Simulation summary

CuAu-I ordered InGaAs2 (P-4m2), Si on In's site next to a vacancy of Ga, In and Ga in alternate (001) planes (the real alloy is mostly random), charge -2, atom: As with 1 Ga at 2.43 Å and 2 In at 2.59 to 2.60 Å, 2.2 Å from the defect by HSE06 ΔSCF on r2SCAN geometries (remark: such values missed their lab check; one k-point can split like atoms by about 0.3 eV) -> change in arsenic 3d binding energy from its perfect-crystal value -1.06 eV
wurtzite GaN (P63mc), As on N's site next to Be on Ga's site, charge +1, atom: As with 1 Be at 2.21 Å, 1 N at 2.22 Å and 3 Ga at 2.30 to 2.50 Å, part of the defect by r2SCAN ΔSCF (remark: such values missed their lab check) -> As 3d binding energy minus that of arsenic substituting for gallium in charge state +2 -3.59 eV, initial-state term of ΔE_B(As 3d) (reference: As on the Ga site, defect charge +2) -3.33 eV, final-state contribution to the As 3d core-level shift relative to As on the Ga site in charge state +2 -0.26 eV
4H-SiC (P63mc), As on Si's site next to Si on C's site, 4H polytype, charge -1, on the C site with 4 Si at 1.88 to 1.90 Å and the Si site with 4 C at 1.88 to 1.89 Å, atom: As with 3 C at 2.06 to 2.07 Å and 1 Si at 2.23 Å, part of the defect by PBEsol ΔSCF on r2SCAN geometries (remark: such values missed their lab check; less sure, as charge may have moved towards the hole) -> As 3d binding energy minus that of arsenic substituting for silicon in charge state +1 -2.63 eV
zinc-blende AlAs (F-43m), vacancy of Al next to interstitial H, charge -2, atom: As with 3 Al at 2.40 to 2.41 Å, 2.3 Å from the defect by r2SCAN ΔSCF (remark: such values missed their lab check; one k-point can split like atoms by about 0.3 eV) -> change in arsenic 3d binding energy from its perfect-crystal value -1.46 eV, initial-state component of the arsenic 3d XPS chemical shift, referenced to the defect-free host -1.42 eV, final-state relaxation contribution to the As 3d BE shift from the perfect-lattice value -0.04 eV